Calculated properties

Task: estimate the DFT (r2SCAN) result for amorphous silicon zirconium aluminum oxide (Si0.74Zr0.21Al0.05O1.975) (remark: a learned potential made the glass).
Answer: static relative permittivity 6.016

Q: What does a learned potential give for amorphous Sr39Al33Sc19Si9 oxide?
A: The density is 3.647 g/cm^3, the atomic number density is 68.149 atoms/nm³ and the average cation coordination is 5.366.

Q: What does r²SCAN+rVV10 give for amorphous Sb22Te59Se19 (remark: a learned potential made the glass)?
A: The density is 5.68 g/cm^3.

Task: estimate the r²SCAN+rVV10 result for a-Si22.9Al18O31.3N27.7 (remark: a learned potential made the glass).
Answer: density 2.925 g/cm^3, Young's modulus E 172.837 GPa, average cation CN 4.141, average bond length 1.764 Å and energy of formation ΔEf -2.094 eV atom⁻¹